Calculated properties

vacant O site near the boundary between non-crystalline Al2O3 and non-crystalline SiO2 (0.6 Å deep in the a-Al2O3 layer measured from interface 1, bonded to 1 Al and 1 Si) was studied in TASK (remark: one site in one model; a lower structure may be missing; the same calculation in HSE06 missed its lab check), where its transition level above valence band of amorphous Al2O3 (+2/0) equals 1.93 eV.